| crystal | system | method | remark | result |
|---|---|---|---|---|
| clean TiN(100) surface | reaction Mo(CO)6 → Mo(CO)5* + CO* at a full inhibitor layer of butanal (bound by butanal → C4H7O* + ½ H2; 5.6 per nm²), in-plane cell area 1.78 nm², pressure of the gas 10 Pa | transition-state theory on r²SCAN+rVV10 | not checked against measurements; from a constrained structure, not a true saddle; with estimated vibrations | lg(A/s⁻¹) for the forward reaction of the adsorbed reactant, T = 250 °C 10.6; decadic logarithm of the rate coefficient in s⁻¹ for reaction out of the adsorbed state at 250 °C -8.5 |
| Cu(111) (clean surface) | bis(hexafluoroacetylacetonato)copper adsorbed on a full inhibitor layer of butanethiol (bound by BuSH → C4H9S* + ½ H2; 6.1 per nm²), simulation cell cross-section 1.48 nm² | r²SCAN+rVV10 | not checked against measurements | ΔE_ads for the molecularly adsorbed state (negative = stable) -1.05 eV |
| w-CoO(0001) with a bridging OH density of 5.7 × 10¹⁴ cm⁻² (Co native oxide model) | reaction HfCl4 → HfCl4* (between the inhibitors) at a full inhibitor layer of butylphosphonic acid (bound by BuPO3H2 → PC4H10O3* + H*; 2.8 per nm²), simulation cell cross-section 1.40 nm² | optB88-vdW//r²SCAN+rVV10 | not checked against measurements; this method nearly closes the oxide's gap | ΔE, separated reactants → adsorbed products -2.15 eV |
| amorphous HfO2 with 6.7 OH/nm² | reaction O-H* + ZrCl4 → O-ZrCl3* + HCl at a full inhibitor layer of (dimethylamino)trimethylsilane (bound by SiMe3(NMe2) + H* → SiC3H9* + C2H7N; 2.5 per nm²), less one molecule per cell,, in-plane cell area 1.19 nm², pressure of the gas 10 Pa | transition-state theory on HSE06-D3(BJ)//r²SCAN+rVV10 | not checked against measurements; one patch of a glass that a learned potential made; with estimated vibrations | Arrhenius activation energy of the surface reaction starting from the adsorbed state at 250 °C 0.81 eV; decadic logarithm of the rate coefficient in s⁻¹ for reaction out of the adsorbed state at 250 °C 5.3; log10 of the rate constant of the reverse reaction in s⁻¹ at 250 °C 9.8; log10 of the reaction probability at 250 °C 0.0 |
| hydroxylated wurtzite ZnO(0001) (5.6 bridging OH/nm²) | reaction [C4H9S]* + HfCl4 → Cl* + [C4H9S]HfCl3* at a full inhibitor layer of butanethiol (bound by BuSH + OH* → C4H9S* + H2O; 5.5 per nm²), in-plane cell area 1.44 nm², pressure of the gas 10 Pa | transition-state theory on rev-vdW-DF2//r²SCAN+rVV10 | not checked against measurements; from a constrained structure, not a true saddle; in the adsorbed product the ligand only bridges to the surface; other bonds change too; the polar slab has an unscreened field; the product can fall back, so it assumes a further step that takes 1 s; the top may be a constrained point on the way into the layer; the top of the way in, as none of the reaction's own was located; with estimated vibrations | log10(r_net / s⁻¹) per site at 150 °C, competing reactions neglected -28.2; log10(r_net / s⁻¹) per site at 250 °C, competing reactions neglected -24.0; log10(r_net / s⁻¹) per site at 350 °C, competing reactions neglected -22.2 |
| Ru(0001) (clean surface) | tricarbonyl(trimethylenemethane)ruthenium adsorbed on a full inhibitor layer of p-toluidine (bound by toluidine → C7H8N* + ½ H2; 1.9 per nm²), less one molecule per cell,, simulation cell cross-section 1.57 nm² | r²SCAN+rVV10 | not checked against measurements | ΔE_ads for the molecularly adsorbed state (negative = stable) -4.01 eV |
| bare W(110) | MoO2Br2 adsorbed on a full inhibitor layer of butanethiol (bound by BuSH → C4H9S* + ½ H2; 6.1 per nm²), 1.48 nm² cell, gas at 10 Pa | transition-state theory on r²SCAN+rVV10 | not checked against measurements; the adsorbed precursor is ionized, so this holds only at about one per cell; with estimated vibrations | log10(equilibrium coverage) of the molecularly adsorbed species at 400 °C, as a fraction of sites and with reactions neglected -8.1 |
| bare Pt(111) | tricarbonyl(trimethylenemethane)ruthenium adsorbed on a full inhibitor layer of 3-hexyne (bound by hexyne → C6H9* + ½ H2; 3.0 per nm²), 1.67 nm² cell | optB88-vdW//r²SCAN+rVV10 | not checked against measurements | ΔE_ads for the molecularly adsorbed state (negative = stable) -0.78 eV |
| bare Mo(110) | reaction Hf(MeCp)2Me2 → Hf(MeCp)2Me* + Me* (Hf(MeCp)2Me2 = dimethylbis(methylcyclopentadienyl)hafnium), 1.12 nm² cell | RPBE//r²SCAN+rVV10 | not checked against measurements | ΔE, separated reactants → adsorbed products 0.47 eV |
| clean amorphous Al2O3 | reaction Ru(tmm)(CO)3 → Ru(tmm)(CO)2* + CO (Ru(tmm)(CO)3 = tricarbonyl(trimethylenemethane)ruthenium) at a full inhibitor layer of aniline (bound by aniline → C6H6N* + H*; 2.7 per nm²), less one molecule per cell,, simulation cell cross-section 1.11 nm² | HSE06-D3(BJ)//r²SCAN+rVV10 | not checked against measurements; an unconfirmed saddle; one patch of a glass that a learned potential made | transition-state energy relative to the separated reactants 1.01 eV; ΔE‡ (from the adsorbed state) 2.10 eV; inhibitor-induced shift in transition-state energy (inhibited minus uninhibited surface, each at its best site) 1.13 eV |
| amorphous SiO2 with 4.1 OH/nm² | reaction AlHMe2 → AlC2H6* + H* (AlHMe2 = hydridodimethylaluminium) at a full inhibitor layer of (dimethylamino)trimethylsilane (bound by SiMe3(NMe2) + H* → SiC3H9* + C2H7N; 2.8 per nm²), simulation cell cross-section 1.45 nm² | r²SCAN+rVV10 | one patch of a glass that a learned potential made; the slab has a lower form | q_B(reacting Si, TS) from Bader charge analysis 3.26 e; q_B(reacting O, TS) from Bader charge analysis -1.69 e; q_B(reacting Al, TS) from Bader charge analysis 2.43 e; q_B(reacting H, TS) from Bader charge analysis -0.74 e |
| amorphous WO3 with 4.1 OH per nm² (a model of tungsten's native oxide) | MoO2Cl2 adsorbed on a full inhibitor layer of butylphosphonic acid (bound by BuPO3H2 + OH* → PC4H10O3* + H2O; 1.4 per nm²), 1.46 nm² cell, gas at 10 Pa | transition-state theory on optB88-vdW//r²SCAN+rVV10 | not checked against measurements; one patch of a glass that a learned potential made; with estimated vibrations | log10(equilibrium coverage) of the molecularly adsorbed species at 400 °C, as a fraction of sites and with reactions neglected -8.5 |
| (NH2 + H)/Si(100)-(2×1) (1 NH2 and 1 H per dimer, all NH2 on the same side of the row) | reaction MoOCl4 → MoCl4* + O*, in-plane cell area 1.18 nm², pressure of the gas 10 Pa | transition-state theory on optB88-vdW//r²SCAN+rVV10 | r2SCAN+rVV10 missed its lab check on sticking probabilities; an electron probably moves on adsorption; with estimated vibrations | log10(r_net / s⁻¹) per site at 150 °C, competing reactions neglected 2.9; log10(r_net / s⁻¹) per site at 250 °C, competing reactions neglected 4.1; log10(r_net / s⁻¹) per site at 350 °C, competing reactions neglected 4.0; log10(r_net / s⁻¹) per site at 450 °C, competing reactions neglected 3.8 |
| Co(0001) (clean surface) | reaction C5H7O2* + H2O → Hacac + OH* at a full inhibitor layer of acetylacetone (enol) (bound by Hacac → C5H7O2* + ½ H2; 2.7 per nm²), simulation cell cross-section 1.47 nm² | r²SCAN+rVV10 | - | q_B(reacting H, TS) from Bader charge analysis 0.65 e |
| Mo native oxide, modeled as a-MoO3 with 4.1 OH/nm² | bis(ethylcyclopentadienyl)ruthenium adsorbed on a full inhibitor layer of pyridine (bound by pyridine → C5H4N* + H*; 2.0 per nm²), in-plane cell area 1.46 nm², pressure of the gas 10 Pa | transition-state theory on optB88-vdW//r²SCAN+rVV10 | not checked against measurements; a structure isn't fully relaxed; one patch of a glass that a learned potential made; with estimated vibrations | log10(equilibrium coverage) of the molecularly adsorbed species at 250 °C, as a fraction of sites and with reactions neglected -2.3 |
| bare cubic TaN(100), distorted | pentakis(dimethylamido)tantalum adsorbed, simulation cell cross-section 1.54 nm² | r²SCAN+rVV10 | the adsorbed molecule has a nearly broken bond; the ideal slab's distortion is peculiar to this cell | difference in cell dipole moment, after minus before adsorption (positive if its positive end points outward) 0.55 e Å; change in work function upon adsorption -0.70 eV; zero-point energy correction to the adsorption energy 0.09 eV; entropy change upon adsorption within the harmonic approximation, T = 250 °C, p = 1 bar -276 J/(mol K) |
| β-Si3N4(0001) with 6.0 OH and 6.0 NH per nm², carrying the product of Ru(chd)(CO)3 → Ru(chd)(CO)2* + CO | reaction Ru(chd)(CO)2* + H2 → Ru(chd)(CO)2(H2) (which leaves the surface), in-plane cell area 1.50 nm², pressure of the gas 10 Pa | transition-state theory on ωB97M-V//r²SCAN+rVV10 | not checked against measurements; the reference surface relaxed to a lower form; the slab has a lower form | Arrhenius activation energy of the surface reaction starting from the adsorbed state at 250 °C 0.43 eV; decadic logarithm of the rate coefficient in s⁻¹ for reaction out of the adsorbed state at 250 °C 8.2; log10 of the rate constant of the reverse reaction in s⁻¹ at 250 °C 7.4; Arrhenius activation energy of the gaseous product's desorption step, 250 °C 0.51 eV; log10 k_des (k_des in s⁻¹) for the gaseous product at 250 °C 12.7; log10 of the reaction probability at 250 °C -4.7 |
| Si0.5Ge0.5(100), with OH on each dimer's Si and H on its Ge, on alternate sides of the row | reaction Ru(EtCp)2 → Ru(EtCp)* + EtCp* (with further changes of bonds, opening one of the surface's Si-Ge bonds; Ru(EtCp)2 = bis(ethylcyclopentadienyl)ruthenium), 1.22 nm² cell | optB88-vdW//r²SCAN+rVV10 | r2SCAN+rVV10 missed its lab check on barriers; a higher saddle may lie on the way; one random arrangement of the alloy | ΔE‡ (from the adsorbed state) 3.11 eV; transition-state energy relative to the separated reactants 1.97 eV |
| (0001) face of 4H-SiC with a single OH on every outermost silicon | reaction Ru(dmbd)(CO)3 → Ru(dmbd)(CO)2* + CO (Ru(dmbd)(CO)3 = tricarbonyl(2,3-dimethylbutadiene)ruthenium), in-plane cell area 0.98 nm², pressure of the gas 10 Pa | transition-state theory on r²SCAN+rVV10 | this method missed its lab check on sticking probabilities; from a constrained structure, not a true saddle; on the hexagonally stacked one of this polytype's two terraces; with estimated vibrations | Arrhenius activation energy of the surface reaction starting from the adsorbed state at 250 °C 2.09 eV; lg(A/s⁻¹) for the forward reaction of the adsorbed reactant, T = 250 °C 11.1; decadic logarithm of the rate coefficient in s⁻¹ for reaction out of the adsorbed state at 250 °C -9.1; log10 of the reaction probability at 250 °C -22.2 |
| non-crystalline Ta2O5 with 4.7 OH nm⁻², on which O-H* + MoOF4 → O-MoOF3* + HF has taken place | reaction MoOF3* + H2 → MoHF3(OH)*, in-plane cell area 1.27 nm², pressure of the gas 10 Pa | transition-state theory on HSE06-D3(BJ)//r²SCAN+rVV10 | not checked against measurements; one patch of a glass that a learned potential made; the precursor's own reaction is doubtful; the product can fall back, so it assumes a further step that takes 1 s; the slab has a lower form; with estimated vibrations | log10(r_net / s⁻¹) per site at 150 °C, competing reactions neglected -25.1; log10(r_net / s⁻¹) per site at 250 °C, competing reactions neglected -21.5; log10(r_net / s⁻¹) per site at 350 °C, competing reactions neglected -19.7; log10(r_net / s⁻¹) per site at 450 °C, competing reactions neglected -18.4 |
| a-Si2N2O surface with 1.7 NH2 nm⁻², 3.4 OH nm⁻² and 3.4 NH nm⁻² | tetrakis(dimethylamido)hafnium adsorbed on a full inhibitor layer of (dimethylamino)trimethylsilane (bound by SiMe3(NMe2) + H* → SiC3H9* + C2H7N; 2.5 per nm²), simulation cell cross-section 1.18 nm² | r²SCAN+rVV10 | one patch of a glass that a learned potential made; the slab has a lower form | shortest distance from the molecule's C to an inhibitor's H 2.65 Å; Hf height of the precursor above the pristine layer's top heavy atom 2.0 Å; q_Bader of the adsorbed molecule 0.01 e |
| clean TiC(100) surface | reaction Mo(CO)6 → Mo(CO)5* + CO*, in-plane cell area 1.21 nm², pressure of the gas 10 Pa | transition-state theory on r²SCAN+rVV10 | this method missed its lab check on sticking probabilities; the saddle may be that of another motion | Arrhenius activation energy of the surface reaction starting from the adsorbed state at 250 °C 0.69 eV; lg(A/s⁻¹) for the forward reaction of the adsorbed reactant, T = 250 °C 14.1; decadic logarithm of the rate coefficient in s⁻¹ for reaction out of the adsorbed state at 250 °C 7.4; log10 of the rate constant of the reverse reaction in s⁻¹ at 250 °C 5.9; log10 of the gross forward rate per site in s⁻¹ at 250 °C, not corrected for the reverse reaction 4.1 |
| hydroxylated hexagonal La2O3(0001) (10.0 OH/nm²) | reaction [C6H5N]H* + Hf(NMe2)4 → [C6H5N]Hf(NMe2)3* + HNMe2 (Hf(NMe2)4 = tetrakis(dimethylamido)hafnium) at a full inhibitor layer of aniline (bound by aniline + OH* → C6H6N* + H2O; 3.3 per nm²), in-plane cell area 1.20 nm², pressure of the gas 10 Pa | transition-state theory on optB88-vdW//r²SCAN+rVV10 | not checked against measurements; a higher saddle may lie on the way; an unconfirmed saddle; other bonds change too; the slab has a lower form; the surface has many forms, and lower ones may exist; the true top may be higher; with estimated vibrations | log10(r_net / s⁻¹) per site at 150 °C, competing reactions neglected -15.5; log10(r_net / s⁻¹) per site at 250 °C, competing reactions neglected -13.9; log10(r_net / s⁻¹) per site at 350 °C, competing reactions neglected -12.7 |